| compound | symmetry | system | functional | remark | net magnetic moment M per 4-atom cell at tensile strain ε = 12.5% [Bohr magnetons] | net magnetic moment M per 4-atom cell at tensile strain ε = 15% [Bohr magnetons] | net magnetic moment M per 4-atom cell at tensile strain ε = 17.5% [Bohr magnetons] | net magnetic moment M per 4-atom cell at tensile strain ε = 20% [Bohr magnetons] | net magnetic moment M per 4-atom cell at tensile strain ε = 22.5% [Bohr magnetons] | net magnetic moment M per 4-atom cell at tensile strain ε = 25% [Bohr magnetons] |
|---|---|---|---|---|---|---|---|---|---|---|
| Ni$_{3}$Al | Pm$\bar{3}$m | ordered fcc (L1_2), tensile axis ∥ [100], σ$_{ij}$ = 0 except for the axial component | PBEsol | past the first instability in PBEsol | 0.33 | 0.20 | 0.00 | 0.00 | 0.21 | 0.26 |